Formula  Space group  Method  Result
monoclinic HoRb3Sb2Te6  C2/m, no. 12  r2SCAN+rVV10  nearest neighbours (Ho–Te) 3.08 Å; nearest neighbours (Sb–Te) 3.09 Å; nearest neighbours (Rb–Te) 3.62 Å
tetragonal Al3MgBa  I-4m2, no. 119  r²SCAN  nearest neighbours (Al–Al) 2.69 Å; nearest neighbours (Mg–Al) 2.81 Å; nearest neighbours (Ba–Al) 3.54 Å
monoclinic NpAuO5  C2/m, no. 12  r²SCAN  nearest neighbours (Au–O) 1.95 Å; nearest neighbours (Np–O) 1.96 Å
hexagonal MnTi6Ge2  P-62m, no. 189  r²SCAN  nearest neighbours (Ti–Mn) 2.43 Å; nearest neighbours (Ti–Ge) 2.68 Å